Calculated properties

| Formula | Case | Method | Alloy formation energy referenced to the corresponding As2Se3 and As2S3 sheets [meV atom⁻¹] |
|---|---|---|---|
| ordered As2Se0.5S2.5 | ultrathin sheet | MACE-MPA-0 (machine-learned potential) | -0.680 |